With DFT-r2SCAN, we obtain for SrNbNO₂ (space group I4cm) (+1% strain applied along the [110] axis) a min. optical phonon freq. at Γ (imag. as negative) of 62.77 1/cm.